When tetragonal RbAuI2 in P4/mbm, tetragonal is calculated with DFT-HSE06, the calculated band gap is 3.96 eV.

When hexagonal Lu2Co12P7 in P-6, hexagonal is calculated with DFT-r2SCAN, the calculated band gap is 0.00 eV.

We ran DFT-HSE06 on orthorhombic VO in Pmmn, orthorhombic and found that its calculated band gap is 3.32 eV.

When hexagonal YAlO3 in P63/mmc, hexagonal is calculated with DFT-HSE06, the calculated band gap is 5.29 eV.